DFT results

Compound  Case  Method  Remark  Result
Hf₂N₂S(0001) [P-3m1] on a Bi₂Se₃(0001) [R-3m] substrate  -  r2SCAN+rVV10 with HSE06 band edges  -  VBO (Hf₂N₂S − Bi₂Se₃) -0.15 eV
hydrogen in an interstitial site at the Si₀.₅Ge₀.₅(001)/C49-TiSi₂(010) interface  areal density 0.81 × 10¹⁴ cm⁻²  r²SCAN  an idealized interface; this method failed its lab check  E_seg (relative to bulk Si₀.₅Ge₀.₅) -1.69 eV; segregation energy referenced to the C49-TiSi₂ interior (negative favours the interface) -1.00 eV; electron Schottky barrier height shift, doped minus undoped 0.02 eV
P42/mnm TaO2(100) on I41/a CaZnF4(112)  -  r2SCAN+rVV10 with HSE06 band edges  this method failed a lab check: a barrier's change between two metals on one substrate  n-type Schottky barrier height 1.24 eV; p-type Schottky barrier height 6.59 eV
Pnma PrScO3(100) on P-4m2 HgCdTe2(100) [zincblende (110)]  -  r2SCAN+rVV10  -  ideal work of separation 0.48 J/m^2; shortest nearest-neighbor distance across the interface 2.20 angstrom; interface dipole (ID) -0.35 eV
film of VZn₃ on AlGaSb₂(001)  -  r2SCAN with HSE06 band edges  this method failed its lab check  n-type Schottky barrier height 0.60 eV; p-type Schottky barrier height 0.25 eV
Ba on ZnO(10-10)  -  r²SCAN  -  areal energy density of the interface -4.53 J/m^2
R-3c NdAlO3(01-12) on Pna21 CdP2(100)  -  r2SCAN+rVV10  -  shortest nearest-neighbor distance across the interface 2.11 angstrom
junction between AlPSb (Sb content 68.75%) and InAs, strained to InAs (001)  -  HSE06+SOC  -  CBO (InAs − AlP₀.₃₁₂₅Sb₀.₆₈₇₅) -1.005 eV; VBO (AlP₀.₃₁₂₅Sb₀.₆₈₇₅ − InAs) 0.114 eV; theoretical E_g(AlP₀.₃₁₂₅Sb₀.₆₈₇₅) 1.190 eV; theoretical E_g(InAs) 0.300 eV